Calculated properties

diffusion of Al along the fcc Cu Σ5 (310)[001] symmetric tilt GB
functional: GGA-PBEsol
remark: the same calculation in r2SCAN missed its lab check
migration barrier of the Al_Cu–V_Cu complex in the [001] direction: 0.66 eV
migration barrier of the Al_Cu–V_Cu complex in the [1-30] direction: 0.83 eV
E_m of the Al interstitial/interstitialcy along [001]: 0.62 eV

Al diffusion along the coincidence interface of Cu(111) with β-Si3N4(0001), matched at 9:1 surface cells, rotated by 0°, Si3N4 strained by -0.3% and -0.3%
functional: r²SCAN
remark: this method missed its lab check; an idealized interface
migration barrier of the Al_Cu–V_Cu complex in the [-101] direction: 1.27 eV
migration barrier of the Al_Cu–V_Cu complex in the [1-21] direction: 1.27 eV
E_m of the Al interstitial/interstitialcy along [-101]: 2.07 eV
E_m of the Al interstitial/interstitialcy along [1-21]: 2.07 eV